DFT results

Formula & Space group & System & Functional & Remark & Result \\
\hline
BaTiSeS2 & C2221 & - & r2SCAN & has imaginary modes & most imaginary phonon frequency -49 cm-1 \\
BiIn$_2$As & I-42d & - & r2SCAN+rVV10 & may be too low, without LO-TO splitting & highest phonon frequency 214 cm-1 \\
wurtzite-stannite SnHgAg$_2$Se$_4$ & - & - & r2SCAN + spin-orbit coupling & The undoped crystal's own electrons and holes change the coefficient by 10 μV/K or more up to 10¹⁹ per cm³ at 300 K, up to 10²⁰ at 600 K and up to 10²⁰ at 900 K, and the second set's often at heavier doping and lower temperature too. Those values, of which some even have their sign reversed, hang on the gap, and on giving electrons and holes the same relaxation time. r2SCAN usually makes a gap too narrow. HSE06 gives these bands a gap of 0.41 eV & undoped Seebeck coefficient (300 K) -47 μV/K; undoped Seebeck coefficient (600 K) -55 μV/K; undoped Seebeck coefficient (900 K) -58 μV/K \\
Nowotny–Juza lithium zinc phosphide & - & - & r2SCAN & - & largest shear thickness coupling k2 5.3 %; largest clamped film e31f 0.66 C/m²; largest harvesting figure 3.4 GPa \\
silver(II) nitrate & C2/c & - & r2SCAN+rVV10 & - & energy above hull 52 meV/atom; cohesive energy 3.56 eV/atom; density 3.16 g/cm³ \\
AlCaBaF$_7$ & P2/c & T/K = 300 & r2SCAN & - & frequency below which heat is carried (50%) 47 cm-1; frequency below which heat is carried (90%) 177 cm-1 \\
ordered CdTe$_{0.5}$S$_{0.5}$ & P-4m2 & holes & HSE06 + spin-orbit coupling & - & highest power factor over relaxation time (with a coefficient of at least 100 microvolt per K, 300 K) 3.2 ×10¹⁰ W/(m K² s) \\
VTaMg$_2$O$_6$ & R3 & - & r2SCAN+U & - & rms displacement along one axis at 298 K (Mg) 0.074 Å; rms displacement along one axis at 298 K (Ta) 0.056 Å; rms displacement along one axis at 298 K (V) 0.059 Å; rms displacement along one axis at 298 K (O) 0.073 Å \\